DFT results

[PBEsol] GaAlNP in No. 25: bulk modulus = 121 GPa
[PBEsol] ordered Sc0.25Al0.75N in No. 221: bulk modulus = 241 GPa
[PBEsol] In2AlN3 in No. 164, uniaxial [0001] strain of -1.2%: bulk modulus = 208 GPa
[SevenNet-l3i5 (machine-learned potential)] W2IrPt in Pmm2: bulk modulus = 319 GPa